DFT results

compound  symmetry  case  theory  remark  result  measured
Au3In  Pm-3m, no. 221  neutral Au interstitial (Au_i), 32-atom cell  OFR2  -  density of states within about 0.4 eV of the Fermi level 0.301 states/eV per atom  -
HgZn2SSe2 (010) surface  Cm, no. 8  8.0 Å film  HSE  -  surface energy 0.27 J/m²  -
CdSn4Te5 (110) surface  I4, no. 79  13.9 Å film  GGA-PBEsol  -  computed smallest direct gap 0.606 eV  -
InGa3AlN5  Imm2, no. 44  neutral vacancy on the In sublattice (V_In), 50-atom cell, from the pure elements  HSE  doubtful: it includes the strain energy of another functional's geometry  formation energy 5.76 eV  -
La2O  P4/mmm, no. 123  -  GGA-PBEsol  -  density of states within about 0.4 eV of the Fermi level 0.887 states/eV per atom  -
Zr4GaC  P4/mcc, no. 124  -  HSE  -  density of states within about 0.4 eV of the Fermi level 0.681 states/eV per atom  -
Nb3MoN4  P-6m2, no. 187  -  GGA-PBEsol  -  density of states within about 0.4 eV of the Fermi level 0.324 states/eV per atom  -
B4PAsSb2  I-42m  neutral B vacancy, 32-atom cell  r2SCANh  doubtful  net spin moment of the cell 0.250 μB; largest spin moment on one atom 0.051 μB  -
MgGa3 (111) surface  Pm-3m, no. 221  4.8 Å film  HSE  -  work function 3.89 eV  -
Cu2ZnSiS4  Pmn2_1, no. 31  Se-on-S substitution (Se_S) (site 1 of 3), 1 in 16  LC-ωPBE  -  computed widest gap near the Fermi level 7.511 eV; computed gap between filled and empty levels 7.511 eV  undoped Cu2ZnSiS4 (wurtz-stannite, Pmn21): band gap 2.99 eV (indirect, E perpendicular to c, extrapolated to 0 K)
PtPd4InGe  P4/mmm, no. 123  Co-on-Pt substitution (Co_Pt), 1 in 4  GGA-PBEsol  -  density of states within about 0.4 eV of the Fermi level 0.526 states/eV per atom; spin polarisation near the Fermi level -29.38 %; net spin moment of the cell 1.963 μB; largest spin moment on one atom 1.845 μB  -
Ga8TeSe6S  P3m1, no. 156  neutral vacancy on the Ga sublattice (V_Ga) (site 3 of 8), 48-atom cell, from the pure elements  r2SCAN+D3(BJ)-ATM  doubtful: it includes the strain energy of another functional's geometry  formation energy 1.50 eV  -